Calculated properties

Crystal; Symmetry; System; Method; Remark; Result
reaction Ir(MeCp)(chd)* → Ir(chd)* + (MeCp)* on Ir(211) precovered with 7.7 NH per nm²; -; 1.82 nm² cell, chd: 1,3-cyclohexadiene; harmonic transition-state theory on rev-vdW-DF2; "this method missed its lab check on clean surfaces' barriers; an adsorbate's ring lies on the surface, and has nearly left its metal; the barrier may be far too high, as the path may not begin at the reactant's lowest pose; may be too fast, as any rise to the separated fragments isn't counted"; "200 °C forward rate constant, log10(k/s⁻¹) 5.9; 300 °C forward rate constant, log10(k/s⁻¹) 7.1; 400 °C forward rate constant, log10(k/s⁻¹) 8.0"
pristine (110) face of RuAl; -; ordered monolayer of the carboxylic acid C3H6O2 (R-COOH → RCOO* + ½ H2, R = ethyl), grafting density 3.19 molecules/nm², 2 per simulation cell; r2SCAN+rVV10 on rev-vdW-DF2 geometries; "this kind of calculation missed its lab check; r2SCAN+rVV10's magnetism here may be an artefact; such changes were mostly too negative"; Φ_coated − Φ_uncoated -1.05 eV
the second intermediate in the aqueous cleavage of the Si-N bond of SiF3-N(SiH3)2 (a cluster model of silicon nitride) by HF; -; "6 further explicit waters, etchant at 1 mol/L, associative path; at this point: adduct"; B3LYP-D4/C-PCM; -; "length of the Si–N bond to the leaving group 1.811 Å; internuclear separation R(Si–O) of the new bond 1.907 Å; bond angle between the newly attached and departing groups 89 deg"
A-type La2O3; -; complex of silicon at the lanthanum position and an oxygen interstitial, charge -1, at a 4-fold site of O, C1 but nearly Cs symmetry, local vibrational mode: the 2nd highest of 5; DFT-r2SCAN; "its lab check passed, but had no case like this; the structure may be metastable in r2SCAN"; "harmonic frequency 800 cm^-1; harmonic wavenumber for ²⁸Si → ³⁰Si isotopic substitution at the Si atom of the defect 788 cm^-1"
amorphous oxide of In and Ga in the atomic ratio 2:1; -; "O atom (bonded to 1 In and 2 Ga; 2.79 Å from the defect) at an O vacancy with one H 2.8 Å away (charge -1; as H on metal; the missing O was bonded to 2 In and 2 Ga; the metals nearest to the vacant site are In at 1.8 Å, Ga at 1.9 Å, In at 2.2 Å, Ga at 2.5 Å and Ga at 3.6 Å)"; DFT-r2SCAN; "not checked against measurements; a learned potential made the glass; metals trap two of the electrons, and in HSE06 such forms are almost never as stable as charge +1; includes a lasting rearrangement of the glass; without the cell's charged background, about 0.2 eV higher per unit of positive charge; with the core hole its sign may differ"; "initial-state ΔBE(O 1s) vs. the O mean in the defect-free film -0.12 eV; initial-state ΔBE(O 1s) vs. the same atom without the defect -0.24 eV"
O vacancy near the amorphous SiO2/β-Ga2O3(-201) interface; -; 0.4 Å into the amorphous SiO2 from interface 1, total charge 0, reaction: the O vacancy + H2 → 2 H on its cations; HSE06 + transition-state theory with a kT/h prefactor; "one path at one site in one model; not checked against measurements"; "log₁₀ of the forward reaction rate (s⁻¹) including zero-point energy at 125 °C 8.1; log₁₀ of the forward reaction rate (s⁻¹) including zero-point energy at 400 °C 10.3; base-10 logarithm of the reverse rate constant (s⁻¹) including zero-point energy at 125 °C -23.9; base-10 logarithm of the reverse rate constant (s⁻¹) including zero-point energy at 400 °C -8.6"
single gold atom on the (110) face of copper; -; -; transition-state theory on RPBE with r2SCAN+rVV10's prefactor; "the same calculation in r2SCAN+rVV10 missed its lab check on barriers; the prefactor is assumed, and may be tenfold off"; "surface exchange rate per path for the adatom at 25 °C 3.4e+06 s⁻¹; surface exchange rate per path for the adatom at 100 °C 4.6e+07 s⁻¹; surface exchange rate per path for the adatom at 250 °C 9e+08 s⁻¹; surface exchange rate per path for the adatom at 400 °C 4.7e+09 s⁻¹"
gaseous Ti(vinyl)(OMe)3; -; name: trimethoxo(vinyl)titanium; G0W0@ωB97X-D3(BJ)//ωB97X-D3(BJ); not checked against measurements; "IE of occupied level 13, numbered from the top with degenerate levels merged 21.9 eV; IE of occupied level 14, numbered from the top with degenerate levels merged 23.3 eV; IE of occupied level 15, numbered from the top with degenerate levels merged 30.1 eV"
Si substituting for Co at the coincidence interface of B20 CoSi(001) with Ta-terminated WC-type TaN(0001); -; one antisite in an interface area of 1.54 nm², surface-cell ratio 8:21, relative rotation 0°, mismatch accommodated in TaN (-0.5%, -1.5%); RPBE; "the same calculation in r2SCAN missed its lab check; an idealized interface, with no sites tried inside the TaN; the interface was relaxed in a higher electronic state; the host has moments that may be an artifact; the conductor would break within itself first"; Rice–Wang ΔW per antisite atom segregated to the TaN fracture surface (negative if embrittling) -1.04 eV
carbon-bridged OSG (SiCOH) with bridging CH2:O = 1:3 (model Si32C16O48H32); -; reaction Si-C + HBr → Si-Br + H-C of one molecule with one Si-C bond, scission of one 1.87 Å bond chosen for its low-lying transition state, with 2 O and 2 C around the attacked silicon and 2 H and 2 Si around the leaving carbon, whose other bonds lie 108°, 108° and 120° from it; transition-state theory on r2SCAN+rVV10; "not checked against measurements; the glass is a bond-switching model; rough, as the saddle's unstable mode wasn't resolved; no tunnelling or back reaction"; decadic logarithm of the kinetic prefactor in s⁻¹ with the zero-point vibrational term at 900 °C 12.7
SiO2 on the (001) surface of Si0.5Ge0.5 constrained in plane to the silicon lattice; -; "Si atom (bonded to 2 O at 1.65 to 1.66 Å and 2 Si at 2.30 to 2.32 Å; 2.5 Å from the defect's centre; 0.8 Å into the Si0.5Ge0.5 from the interface) at interstitial H (charge -1; 3.3 Å into the Si0.5Ge0.5 from the interface) in a stack"; DFT-HSE06; "one small model of the interface; the alloy is an ordered stand-in"; ground-state intrinsic atomic orbital (IAO) charge on the silicon atom 1.00 e
amorphous HfOF2; -; reaction Hf* + 4 F* + 2 PMe3(g) → Hf vacancy + HfF4(PMe3)2(g) at a top Hf atom (originally bonded to 6 F), 1.39 nm² cell; HSE06-D3(BJ)//r2SCAN+rVV10; "not checked against measurements; one site of one small amorphous model"; ΔE_overall per atom removed 0.81 eV
an As vacancy near the interface of Al2O3 on Ga-terminated GaAs(001); -; 4.7 Å into the GaAs from interface 1, the upper cation-terminated (001) face of GaAs against Al2O3, at a site bonded to 4 Ga; HISS; "one site in one model; shallow levels aren't counted; a nearby site is lower; a lower state of another sort isn't counted; the defect moves or rebonds away from this site"; "equilibrium trap charge state with the Fermi level at E_v of GaAs 3 e; q (E_F at GaAs CBM) -3 e"
protolytic elimination of HF from SiF3OCH3 + CH3OH to form SiF2(OCH3)2 in the gas phase; -; -; ωB97M-V//ωB97X-D3(BJ); -; "ΔH_r(T = 298 K) 29.7 kJ/mol; Δ_rG(100 °C, 1 bar) 35.4 kJ/mol; Δ_rG(200 °C, 1 bar) 37.4 kJ/mol; Δ_rG(300 °C, 1 bar) 39.4 kJ/mol; Δ_rG(400 °C, 1 bar) 41.3 kJ/mol"
amorphous Hf0.5Zr0.5O2 on amorphous SiO2; -; "O atom (bonded to 3 Zr at 2.06 to 2.13 Å; 3.1 Å from the defect's centre; 5.5 Å into the amorphous Hf0.5Zr0.5O2 from the interface) at interstitial H (charge -2; spin moment 1 μB; 4.5 Å into the amorphous Hf0.5Zr0.5O2 from the interface) in a stack"; PBEsol ΔSCF on HSE06 geometries; "atoms' shifts narrowly missed their lab check; one small model of the interface; includes a wider rearrangement of the stack"; "oxygen 1s chemical shift excluding final-state screening, referred to the average photoemission line inside the amorphous Hf0.5Zr0.5O2 film without the defect -0.42 eV; core-hole relaxation contribution to the O 1s chemical shift vs. the defect-free a-Hf0.5Zr0.5O2 interior average -0.04 eV"
aqueous cleavage of the Si-O bond of Si(OSi(OH)3)2(OH)-OSi(OH)3 (a cluster model of SiO2) by water (helped by H3PO4); -; 3 extra explicit H2O, [etchant] = 1 M, associative alternative to the lowest pathway found; r2SCAN-D4/SMD//B3LYP-D4; this method missed its lab check; effective activation Gibbs energy at 25 °C (maximum rise above the lowest preceding minimum, reactants included) 79.3 kJ/mol
CF2C(O)CHC(CF3)O* → CF3C(O)CHC(CF)O* + F* step on a θ-CuAl2(101) slab with mixed Al/Cu termination; -; -; optB88-vdW//rev-vdW-DF2; not checked against measurements; ΔE_rxn (species adsorbed separately) -2.30 eV
shorted FeCAP made of (001)-oriented Pca21 Hf0.5Zr0.5O2 and (111)-oriented, nitrogen-terminated TiN electrodes; -; 8 cation planes, ordered alloy model, TiN in the rock-salt structure strained to fit the film, abrupt interfaces with a single polar domain, P counted from cubic fluorite, 1/2 O taken out for each outermost cation at the top interface, polarized toward the top interface; LDA on r2SCAN+rVV10 geometries; "not checked against measurements; an electrode reconstructed; an electrode reconstructed in the reference capacitor"; shift in the top-electrode electron injection barrier, referenced to the stoichiometric interface -1.43 eV
beta-Ga2O3; C2/m; Li on Ga's site next to Si on Ga's site, charge 0, at a 4-fold site of Ga, C1 symmetry, local vibrational mode: the highest of 3, mainly a stretch of O-Si; DFT-r2SCAN; its lab check passed, but had no case like this; "isotopic shift Δν in the harmonic approximation (³⁰Si relative to ²⁸Si at the Si atom of the defect) -12.3 cm^-1; harmonic wavenumber shift Δν for ¹⁸O-for-¹⁶O substitution at one oxygen atom 1.60 Å from the defect's silicon -31.9 cm^-1"
diffusion of the pair of substitutional Cu and a vacancy on Si sites along the (103)[010] symmetric tilt grain boundary in C11b WSi2; -; -; DFT-PBEsol; not checked against measurements; point-defect segregation energy from bulk WSi2 (negative if exothermic) -2.24 eV
wurtzite AlN; P63mc; Sc on Al's site next to interstitial H, charge +1, atom: N with 1 H at 1.03 Å, 3 Al at 1.96 to 1.99 Å and 1 Sc at 2.13 Å, 1.0 Å from the defect; r2SCAN ΔSCF; such values missed their lab check; "N 1s core-level shift (CLS) referenced to the ideal bulk crystal 2.14 eV; initial-state contribution to the N 1s core-level shift relative to the perfect crystal 1.99 eV; ΔE_B(N 1s) due to final-state effects (vs. the pristine host) 0.15 eV"
InAlP2:Zn (P-4m2, 12.5% of In sites, [Zn] = 1.4×10²¹ cm⁻³); -; ordered alloy phase, periodic dopants in the neutral charge state, undoped r2SCAN lattice vectors, spin-orbit effects omitted; DFT-r2SCAN; the same calculation in HSE06 missed its lab check; "optical effective mass m*_opt (undoped host, rigid bands, same hole concentration) 0.694 mₑ; bare plasma energy for the same number of holes in the rigid bands of the undoped host 1.64 eV"
SiH(NMe2)3 adsorbed on hydroxylated bixbyite In2O3(111), with 3.4 bridging OH per nm²; -; molecular adsorption, coverage 0.56 nm⁻²; r2SCAN+rVV10; at best metastable, as a reacted form is lower in r2SCAN+rVV10; "distortion energy of the surface on adsorption 0.10 eV; adsorbate strain energy (distortion/interaction analysis) 0.34 eV; ΔE_int of the deformed adsorbate and slab -1.66 eV; E_c^nl contribution to E_ads -0.60 eV"
MoSi2; I4/mmm; cleavage through a sheet of interstitial C in the (001) plane, C11b structure, 2.44 C per nm² or 1 per 4 primitive cells of the plane, neutral cell, cut between atomic planes 1.33 Å apart, with Si outermost on both sides, with C on the relaxed surface after cleaving; DFT-r2SCAN; -; work function (of the face with C) 4.52 eV
amorphous In-Ga-Zn oxide (In:Ga:Zn = 2:1:1); -; "O atom (neighbours Zn at 1.98 Å (which has 4 O), In at 2.11 Å (6 O), In at 2.18 Å (6 O), In at 2.19 Å (5 O); 2.28 Å from the defect) at an O vacancy (charge +2; the missing O was bonded to 3 In and 1 Zn; nearest metals In at 2.2 Å, In at 2.4 Å, In at 2.4 Å, Zn at 2.9 Å and Ga at 3.5 Å)"; LAK on r2SCAN geometries; "such values missed their lab check; a learned potential made the glass; includes a lasting rearrangement of the glass; the sign means little, as η is near 1"; "¹⁷O C_Q 1.29 MHz; EFG asymmetry parameter η 0.98"
amorphous oxide of In and Zn in the atomic ratio 5:1; -; "O atom (bonded to 1 In and 3 Zn; 3.29 Å from the defect) at an O vacancy holding one H (charge +1; as H on metal; the missing O was bonded to 1 In and 2 Zn; nearest metals Zn at 1.8 Å, Zn at 1.9 Å, In at 2.0 Å, In at 3.2 Å and In at 3.7 Å)"; LAK on r2SCAN geometries; "such values missed their lab check; a learned potential made the glass"; ¹⁷O C_Q 3.03 MHz
monoclinic HfO2; -; complex of an oxygen vacancy defect and hydrogen in an interstitial position, O site, CN = 4 (Hf), d_avg = 2.20 Å, M = 1 μB (q = 0), 0 μB (q = -1), metastable at q = 0; DFT-HSE06; "one charge is never the lowest (negative U); the host also self-traps holes; such energies were too low in their lab check"; vertical transition energy for radiative hole capture, initial charge state -1 3.15 eV
amorphous Ga-Zn oxide (Ga:Zn = 1:1); -; "O atom (bonded to 1 Ga and 3 Zn; 3.28 Å from the defect) at interstitial H (charge -1; as a hydroxyl; nearest metals Zn at 2.5 Å, Ga at 2.5 Å, Zn at 2.5 Å, Ga at 2.6 Å and Ga at 3.0 Å)"; LAK on r2SCAN geometries; "such values missed their lab check; a learned potential made the glass; metals trap two of the electrons; includes a lasting rearrangement of the glass"; ¹⁷O C_Q -1.13 MHz
ScAl; Pm-3m; randomly placed Sc atoms on Al sites, 6.1 per 100 lattice sites, or 12% of the Al sites, begun with parallel moments; LDA on PBEsol geometries; relaxed without spin; density of states at the Fermi level 0.78 states/(eV atom)
clean (2×2)-reconstructed GaAs(111)B surface; -; reaction Si2H6(g) → SiH3* + SiH3* (dissociative adsorption) at two atoms of one trimer (bare As and bare As), 1.66 nm² surface cell; rev-vdW-DF2//r2SCAN+rVV10; not checked against measurements; "adsorption energy of the reactant before it reacts (negative values mean binding) -0.35 eV; E_rxn (product vs. separated reactants) -0.31 eV"
amorphous InGaZnO4 with a surface OH density of 6.9 nm⁻²; -; "band of the antisymmetric deformation of SiH3 bonded to O (mixed with the bend of OH bonded to Ga and In; the higher in wavenumber of 2 such; one mode per cell) at the reacting site after the step O-H* + SiH3(NiPr2) → O-SiH3* + HNiPr2, cell area 1.2 nm²"; DFT-PBEsol; "not checked against measurements; one small patch, and a learned potential made the glass; the product may have lower forms; rough, from few k-points"; infrared intensity per cell, sum of the two in-plane polarizations 470 km/mol
SiC; F-43m, #216; tensile axis ∥ [211], all other σ_ij = 0; HSE06 on r2SCAN geometries; the same calculation in r2SCAN missed its lab check; ideal strength in tension, estimated at the strain where the r2SCAN stress peaks 53.9 GPa